DFT results

## clean Ru(0001), bis(cyclopentadienyl)ruthenium adsorbed on a full inhibitor layer of bis(dimethylamino)dimethylsilane (bound by SiMe2(NMe2)2 → SiC6H17N2* + ½ H2; 1.9 per nm²), surface cell area 1.57 nm², p = 10 Pa
transition-state theory on optB88-vdW//r²SCAN+rVV10 results
remark: not checked against measurements; with estimated vibrations
log10 of the equilibrium fractional coverage by the intact molecule at 250 °C, ignoring reactions: -4.7

## amorphous SiO2 with 4.1×10¹⁴ OH/cm², tricarbonyl(cycloheptatriene)molybdenum adsorbed on a full inhibitor layer of acetic acid (bound by AcOH + OH* → C2H3O2* + H2O; 3.4 per nm²), surface cell area 1.45 nm², p = 10 Pa
transition-state theory on rev-vdW-DF2//r²SCAN+rVV10 results
remark: not checked against measurements; one patch of a glass that a learned potential made; the slab has a lower form; with estimated vibrations
log10 of the equilibrium fractional coverage by the intact molecule at 250 °C, ignoring reactions: -8.7